DFT results

V_O with added S near the a-HfO$_2$/a-InGaZn$_4$O$_7$ interface, z = 0.2 Å into amorphous HfO$_2$, with z = 0 at interface 1
functional: TASK
remark: one site in one model; a metastable level in HSE06; the defect moves or rebonds away from this site; includes a wider rearrangement of the stack; an unsure charge correction; its depth differs with its charge; the same calculation in HSE06 missed its lab check
(+5/+4) charge transition level above the VBM of amorphous InGaZn$_4$O$_7$: 0.87 eV